Simulation summary

V3Mn4Co [P4/mmm] was studied in r²SCAN, where its density of electronic states at ε_F equals 0.51 per eV per atom. CrCu2Ni9 [No. 123] was studied in r²SCAN, where its product of resistivity and electron mean free path along the least favourable axis equals 15.1 ×10⁻¹⁶ Ω m² and its current spin polarisation P equals -5 %. Within r²SCAN, 2H-LiNbSe2 [No. 194] is found to have a volume per atom of 18 Å³/atom. Within r²SCAN, Zr4PdGa [I422] is found to have a density of electronic states at ε_F of 1.01 per eV per atom. CrFeSb [No. 216] was studied in r²SCAN, where its Sb 5p orbital occupancy per atom equals 3.9 and its E_F-referenced center of mass of the occupied Sb 5p partial DOS equals -3.81 eV. O15P5V [No. 11] was studied in r2SCAN+rVV10, where its Pugh's ratio B/G equals 1.75, its longitudinal wave speed c_L equals 4.32 km/s, its sound velocity v_T (shear mode) equals 2.46 km/s, its average acoustic velocity equals 2.73 km/s, its characteristic Debye temperature Θ equals 341 K and its minimum lattice thermal conductivity equals 0.90 W/(m·K). Within r²SCAN, the 121Sb Mössbauer spectrum of Ni2SbSc [No. 194] is found to have a Sb Mössbauer isomer shift with respect to InSb of 2.83 mm/s, a Mössbauer quadrupole coupling of antimony of -5.34 mm/s, a Sb-site V_zz of 12.2 ×10²¹ V/m² and an EFG asymmetry (Sb) of 0.00. Within r²SCAN, ZrAsP [P4/nmm] is found to have a product of resistivity and electron mean free path along the least favourable axis of 67.7 ×10⁻¹⁶ Ω m². CuSr2Zn2 [No. 12] was studied in r²SCAN, where its elastic modulus c46 equals 1.6 GPa. Within r²SCAN, ScSn2Zr [No. 13] is found to have a product of resistivity and electron mean free path along the least favourable axis of 58.3 ×10⁻¹⁶ Ω m². NbAsO4 [Pnna] was studied in r²SCAN, where its O 2p orbital occupancy per atom equals 4.9 and its centroid of the occupied O 2p PDOS (E_VBM = 0) equals -2.90 eV. Within r2SCAN+rVV10, the 121Sb Mössbauer spectrum of CdSnSbP [I212121] is found to have a Sb Mössbauer isomer shift with respect to InSb of -0.14 mm/s, a Mössbauer quadrupole coupling of antimony of 11.16 mm/s, a Sb-site V_zz of -25.4 ×10²¹ V/m² and an EFG asymmetry (Sb) of 0.72. C20H28MnNa2O26 [No. 12] was studied in r2SCAN+U+rVV10, where its elastic modulus c44 equals 10.5 GPa, its elastic modulus c55 equals 9.0 GPa, its elastic modulus c66 equals 1.8 GPa, its elastic modulus c15 equals -2.9 GPa, its elastic modulus c25 equals -8.7 GPa and its elastic modulus c35 equals 8.4 GPa. Al2NiY3 [No. 62] was studied in r²SCAN, where its heat of formation equals -0.4 eV/atom. IrSn4Y2 [No. 38] was studied in r²SCAN, where its Ir–Sn nearest-neighbor distance equals 2.54 Å, its distance between nearest tin atoms equals 2.92 Å and its Y–Sn nearest-neighbor distance equals 3.19 Å. Within r2SCAN + SOC, 3R-MoS2 is found to have a spin-orbit-induced spin splitting in the valence band of 0.00 meV and a conduction-band spin splitting of 54 meV.